First-principles data

gas-phase SH⁺ formation via e⁻ + AlH(SH) → AlH + SH⁺ + 2e⁻ was studied in ωB97M-V//ωB97X-D3(BJ) (remark: not checked against measurements), where its thermochemical threshold energy at 0 K equals 12.87 eV.

Re on Co's site next to a vacancy of Co in fluorite-type CoSi2 (space group Fm-3m) (in the lowest form on its migration path) was studied in RPBE (remark: not checked against measurements), where its lowest principal value of the elastic dipole (positive if it expands the crystal) equals -1.5 eV, its middle principal value of the elastic dipole (positive if it expands the crystal) equals 2.8 eV and its highest principal value of the elastic dipole (positive if it expands the crystal) equals 7.3 eV.

the dissociation of RhI4 into RhI3 and I in the gas phase was studied in ωB97M-V//ωB97X-D3(BJ) (remark: not checked against measurements; a ground state's spin is unsure), where its bond dissociation energy at 0 K equals 1.08 eV.

Within HISS, a peroxide center from intrinsic hole trapping (q = +2) in amorphous indium-gallium-zinc oxide with a metal atom ratio of 3:1:1 (on atoms within a few Å of an O site at the top of the valence band, originally bonded to Zn at 1.98 Å, Ga at 2.01 Å, In at 2.14 Å, In at 2.27 Å) (remark: a learned potential made the glass; not checked against measurements, and a related check on crystals missed; a single hole may be bound too weakly; one site in one model) is found to have an effective correlation energy U of -1.10 eV.

I-precovered Rh(111) (4.0 I per nm²) with adsorbed CHCHC (1.01 nm² of surface per periodic cell) was studied in RPBE//rev-vdW-DF2 (remark: the same calculation in rev-vdW-DF2 missed its lab check on clean surfaces), where its formation energy (against CH4(g) and H2(g)) equals 5.00 eV and its change in adsorption energy from the clean surface (positive if weaker) equals 0.77 eV.

One He atom in amorphous Nb2O5 (at one cell's bottleneck, in a ring of 5 Nb and 5 O atoms, centred 2.15 Å from the nearest atom of the undisturbed glass, closest contact He to O 2.26 Å) was studied in r2SCAN+rVV10 (remark: not checked against measurements; a learned potential made the glass), where its barrier to permeation (highest point of the easiest path through the glass, relative to the free gas) equals 0.33 eV, its barrier to diffusion (highest point of the easiest path through the glass, relative to the lowest site) equals 0.36 eV and its zero-point correction to the barrier to permeation equals 0.05 eV.

the gas-phase reaction VCp2 + HF → VCpF + CpH was studied in transition-state theory on ωB97M-V//PBE0-D3(BJ) (remark: not checked against measurements; the saddle lies below the separated products; the barrier from the reactants' complex may be much higher), where its log10 of the rate per molecule in s⁻¹ under 100 Pa of the co-reactant (200 °C) equals -3.0, its log10 of the rate per molecule in s⁻¹ under 100 Pa of the co-reactant (300 °C) equals -1.7 and its log10 of the rate per molecule in s⁻¹ under 100 Pa of the co-reactant (400 °C) equals -0.8.

The etch step *ZrF4 + HF(g) → *ZrF4-F + H (on 1 O) (HF splitting its H-F bond) on fluorinated monoclinic ZrO2(-111), with 18.0 F per nm² (at a site with one Zr that starts bonded to O at 1.97, O at 1.99, O at 2.24, F at 2.02, F at 2.07, F at 2.16 and F at 2.36 Å, 1.33 nm² cell) was studied in HSE06-D3(BJ)//r2SCAN+rVV10 (remark: the product is barely a minimum; the surface is metastable, as it has a lower form), where its theoretical gap of the thin slab with its surface states (with the products adsorbed) equals 5.77 eV.